DFT results

Within HSE12s, the (100) surface of In$_3$Al$_2$Sb$_5$ (space group I-4m2) (6.8 Å thick layer) is found to have an ionization potential of 5.01 eV.
Within GGA-PBEsol, As substituting for P in a sheet of NaAlP$_2$Se$_6$ (with 12.5% arsenic) is found to have an ionization potential of 6.13 eV.
A sheet of CdI2 (space group P-3m1) (2 layers) was studied in HSE06+D3, where its ionization potential equals 7.00 eV.
Within LDA, the (001) surface of Cs2IrOCl5 (space group Cmcm) (4.3 Å film) is found to have an ionization potential of 5.96 eV.
A sheet of LuSbI6 (space group C2) (3 layers) was studied in SCAN+rVV10, where its ionization potential equals 6.37 eV.
A sheet of Mo$_3$S$_2$Se$_4$ (space group Cm) (thickness of 2 layers) was studied in rVV10 (remark: doubtful), where its ionization potential equals 4.89 eV.
Within HSE, the (100) surface of SrO$_2$ (space group Cmcm) (5.2 Å thick layer) is found to have an ionization potential of 4.98 eV.
Within rev-vdW-DF2, a sheet of SnZnS$_2$ (space group Cm) (thickness of 2 layers) (remark: doubtful) is found to have an ionization potential of 5.99 eV.
The (10-10) surface of MgCd$_3$Zn$_2$S$_6$ (space group P31m) (17.9 Å thick layer) was studied in r²SCAN, where its ionization potential equals 6.35 eV.
Within optPBE-vdW, a (001) film of CdHfF6 (about 8 Å thick) is found to have an ionization potential of 10.11 eV.
The (100) surface of Sr$_2$ZnPAs (space group P2$_1$/m) (14.1 Å thick layer) was studied in GGA-PBEsol, where its ionization potential equals 3.08 eV.
The (11-20) surface of CsCaSbBr$_6$ (space group P312) (3.7 Å thick layer) was studied in HSE, where its ionization potential equals 6.83 eV.
The (010) surface of In$_3$BAs$_2$Sb$_2$ (space group Cm) (6.3 Å thick layer) was studied in r²SCAN, where its ionization potential equals 4.98 eV.
Within r2SCAN+rVV10, a sheet of Sn$_2$ZrF$_8$ (space group C2/m) (thickness of 2 layers) is found to have an ionization potential of 6.74 eV.
The (100) surface of Cd$_5$Se$_3$Te$_2$ (space group I-4m2) (8.8 Å thick layer) was studied in r²SCAN, where its ionization potential equals 5.68 eV.
A sheet of InTe (space group R-3m) (layer number N = 1) was studied in r2SCAN+D4+SOC, where its ionization potential equals 5.50 eV.